DFT results

According to DFT-LDA, tetragonal Cs$_4$F$_2$ICl in P4/mnc has a CBM effective mass of 0.57 mₑ.

At the GGA-PBEsol level, cubic PbSrTiZrO$_6$ in F-43m (remark: doubtful) shows a CBM effective mass of 0.64 mₑ.